Calculated properties

Within DFT-PBEsol, Fe3Al2Ge (P-3m1) is found to have a lowest zone-center optical phonon frequency (negative if imaginary) of 182.7 1/cm.

Within hybrid DFT (HSE06), ZnBeGe2N4 (I-4) is found to have a calculated bandgap of 3.82 eV.

the Ni-Cu compound NiCu2 (I4/mmm) (-2.4% axial strain in the [110] direction) was studied in DFT-PBEsol, where its calculated bandgap equals 0.00 eV.

Pb2Mg2SSe3 (P3m1) was studied in rVV10, where its E_form equals -0.81 eV/atom.

the Sc-Rh-In compound Sc4RhIn (P4/mmm) was studied in MACE-MPA-0 (machine-learned potential), where its bulk elastic modulus equals 67 GPa.

Within hybrid DFT (HSE06), the Zn-Cd-Al compound Zn2CdAl2 (I4/mmm) is found to have an E_form of 0.11 eV/atom.

Experiment gives unstrained AlN (wurtzite, P63mc) a band gap of 6.28 eV (300 K). the aluminum nitride AlN ([0001]–[1-100] shear strain: +1.5%) was studied in WC, where its calculated direct band gap equals 4.177 eV.

Within PET-OMat-S (machine-learned potential), HfVAl (P4/nmm) (remark: doubtful: the cell is unstable against strain in DFT) is found to have an elastic stiffness coefficient c11 of 110.3 GPa, an elastic stiffness coefficient c12 of 133.3 GPa, an elastic stiffness coefficient c13 of 103.3 GPa, an elastic stiffness coefficient c33 of 215.0 GPa and an elastic stiffness coefficient c44 of 70.39 GPa.